| Compound | Symmetry | Functional | DOS within ~0.2 eV of E_F [states/eV per atom] |
|---|---|---|---|
| Ge3C | P-3m1 | DFT-LDA | 0.286 |
| Si3Ge2Sn | P3m1 | DFT (PBEsol) | 0.100 |